When Zr6Au3C4 [P63/mmc, No. 194] is calculated with r2SCAN meta-GGA (remark: the magnetic order is undecided), the largest atomic moment is 0.06 μB, the magnetisation is 0.04 T and the size of the spin polarisation at Fermi level is 7 %. We ran r2SCAN meta-GGA on Pa3Pt [P42/mcm] and found that its largest atomic moment is 0.69 μB, its magnetisation is 0.16 T, its size of the spin polarisation at Fermi level is 4 % and its lead of parallel spins over the best other order is -61.1 meV per magnetic atom. We ran r2SCAN meta-GGA on Sc8RuPd5CuAu [P4/nmm, No. 129] and found that its largest atomic moment is 0.35 μB, its magnetisation is 0.03 T, its size of the spin polarisation at Fermi level is 2 % and its lead of parallel spins over the best other order is 22 meV per magnetic atom. When GaCr3Te8 [P-3m1, No. 164] is calculated with r²SCAN+rVV10, the largest atomic moment is 3.12 μB, the magnetisation is 0.00 T, the size of the spin polarisation at Fermi level is 0.00 % and the lead of parallel spins over the best other order is -29 meV per magnetic atom.